Computed values

Within GGA-PBEsol, Ba$_6$ZrO$_8$ (space group Fm$\bar{3}$m) is found to have a cell volume per atom of 20.3 Å³/atom.